## rhombohedral ScCd₃AlO₆ (R3m, #160), at 8 gigapascals
GW (G₀W₀@PBEsol) results
calculated band gap: 1.9 eV

## monoclinic NiP₂ (P2₁/c, #14)
DFT-PBEsol results
formation energy: -0.4 eV/atom
experiment: NiP2 (C2/c): formation enthalpy -129.3 kJ/mol (298 K, relative to white phosphorus)

## monoclinic AgHg₂AlSe₃S (Cm, #8)
DFT-r2SCAN results
formation energy: -0.5 eV/atom

## ZrV3Ru4 (Im-3m)
DFT-r2SCAN results
density of states within about 0.4 eV of the Fermi level: 0.955 states/eV per atom
spin polarisation near the Fermi level: 63.98 %
highest zone-centre vibration of the computed cell: 284.1 cm⁻¹
largest spin moment on one atom: 1.120 μB
energy of mixing from VRu and ZrRu in the Pm-3m structure: 63.92 meV/atom